Simulation summary

Calculations on the gas-phase dissociation Mo(O)Et⁻ → MoO⁻ + C2H5 with ωB97M-V//ωB97X-D3(BJ) (remark: not checked against measurements; a ground state's spin is unsure) yield an energy of dissociation at 0 K of 2.54 eV.
Calculations on a vacancy on the N site at an a+c threading mixed dislocation (TMD) in GaN (space group P6₃mc, No. 186) (1/3⟨11-23⟩(1-100) slip system, dislocation line along [0001], lowest-energy core configuration found, 1 defect per 10.4 Å of dislocation length) with DFT (r2SCAN) (remark: this method missed its lab check in Si; may not be converged with the cell's size) yield an Eb to the dislocation (q = +1, Eb > 0 attractive) of 2.80 eV.